Simulation summary

We ran r2SCAN+U on CsV(SO4)2 [P-3, No. 147] (at 300 K) and found that its median velocity of phonons carrying heat along the worst-conducting direction is 1.8 km/s and its median phonon scattering time for heat-carrying modes in the direction of poorest heat conduction is 7.1 ps.
We ran r2SCAN+U on MnVO4 [Imma, No. 74] and found that its first-neighbor distance r(V–O) is 1.68 Å and its first-neighbor distance r(Mn–O) is 1.91 Å.
We ran r2SCAN + SOC on conduction electrons in RhIn3 [P4_2/mnm, No. 136] (remark: The undoped crystal's own electrons and holes change the coefficient by 10 μV/K or more up to 10²¹ per cm³ at 300 K, up to 10²¹ at 600 K and up to 10²¹ at 900 K, and the second set's often at heavier doping and lower temperature too. Those values, of which some even have their sign reversed, hang on the overlap, and on giving electrons and holes the same relaxation time. HSE06 gives these bands no gap) and found that its thermoelectric power at 300 K and a carrier density of 1e+18 cm⁻³ is -2 μV/K, its thermoelectric power at 300 K and a carrier density of 1e+19 cm⁻³ is -2 μV/K, its thermoelectric power at 300 K and a carrier density of 1e+20 cm⁻³ is -2 μV/K and its thermoelectric power at 300 K and a carrier density of 1e+21 cm⁻³ is 1 μV/K.
We ran DFT (r2SCAN) on calcium tellurate [Pbcn, No. 60] and found that its dω/dP of the highest-frequency phonon is 5.5 cm-1/GPa, its mode Grüneisen parameter γ of the highest optical phonon is 0.63, its minimum Grüneisen coefficient of vibrational modes with wavenumbers of at least 50 cm-1 is -1.2 and its K is 92 GPa.
When Ca4GeP4 [P4_2/nmc, No. 137] (at 300 K) is calculated with DFT (r2SCAN), the lattice thermal conductivity along the a axis is 4.1 W/(m K), the b-axis lattice thermal conductivity is 4.1 W/(m K) and the κ_lat (c axis) is 3.3 W/(m K).
When vesignieite (BaCu3V2O8(OH)2) [C2/m, No. 12] is calculated with hybrid DFT (HSE06), the high-frequency dielectric constant is 3.88, the optical refractive index is 1.97, the birefringence is 0.060, the sub-bandgap reflectance is 0.107 and the electronic dipole polarizability is 24.5 Å³ per formula unit. When BaCu3V2O8(OH)2 (vésigniéite) is measured, the refractive index is 2.01 (at 589 nm, least principal value).
When Sr2FeAlO6 [P4/mmm, No. 123] (at 300 K) is calculated with r2SCAN+U (remark: metallic, and in good metals electrons carry most of the heat; the lattice part leaves out scattering by electrons, so may be too high), the κL is 7.3 W/(m K), the kL (no isotope scattering) is 7.3 W/(m K), the lattice contribution to the thermal conductivity with 100 nm grains is 5.6 W/(m K), the thermal diffusivity of the lattice is 2.4 mm²/s, the volumetric heat capacity at constant volume is 3.03 MJ/(m³ K) and the anharmonic phonon linewidth as a percentage of phonon frequency (weighted by heat capacity) is 2.3.
We ran DFT (r2SCAN) on calcium sulfite [P2_1/c, No. 14] (at 600 K) and found that its third- to second-order force ratio F3/F2 in percent at classical thermal displacements is 20, its 4ph percentage of the scattering rate of heat-carrying modes is 21 and its percent of lattice heat conduction due to interband phonon tunneling is 29.